At the HSE06 on r2SCAN geometries level, an O atom (neighbours Ga at 1.93 Å (which has 4 O), Zn at 2.01 Å (4 O), Zn at 2.08 Å (4 O), In at 2.18 Å (5 O); 2.56 Å from the defect) at an O vacancy holding two H (charge 0; as two H on metals; the missing O was bonded to 3 In and 1 Ga; nearest metals Ga at 1.9 Å, In at 2.3 Å, In at 2.4 Å, In at 2.8 Å and In at 3.6 Å) in InGaZnO₄ in a low-density amorphous state at 5.53 g/cm³ (remark: such values missed their lab check; a learned potential made the glass; includes a lasting rearrangement of the glass; the sign means little, as η is near 1) shows an electric quadrupole coupling constant C_Q of the O-17 nucleus of -2.36 MHz and a quadrupolar asymmetry parameter ηQ of 0.95.